Task: estimate the HSE result for a vacancy on the Zr sublattice in baddeleyite (ZrO2) (charge -3, spin 1/2, about C1 symmetry, nucleus: Zr with 7 O at 1.92 to 2.32 Å, 2.12 Å from the atom with the most spin) (remark: this charge is never the stable one; the isotropic part is numerically unsure by about 3 MHz; the isotropic part lacks core polarization).
Answer: ⁹¹Zr hyperfine interaction tensor eigenvalue closest to zero 7.92 MHz, zirconium-91 principal hyperfine coupling (intermediate in magnitude) 11.5 MHz and ⁹¹Zr hyperfine interaction tensor eigenvalue of greatest magnitude 12.7 MHz

Q: What does HSE give for Ga replacing Hf in monoclinic HfZrO4 (Pc, No. 7) (polar orthorhombic phase, Hf and Zr in alternate (001) planes, charge +1, spin 1, about C1 symmetry, nucleus: Zr with 7 O at 2.02 to 2.35 Å, 2.35 Å from the atom with the most spin) (remark: a lower, rearranged state exists; the isotropic part is numerically unsure by about 3 MHz; the isotropic part lacks core polarization)?
A: The ⁹¹Zr hyperfine interaction tensor eigenvalue closest to zero is 4.33 MHz, the zirconium-91 principal hyperfine coupling (intermediate in magnitude) is 4.58 MHz and the ⁹¹Zr hyperfine interaction tensor eigenvalue of greatest magnitude is 5.11 MHz.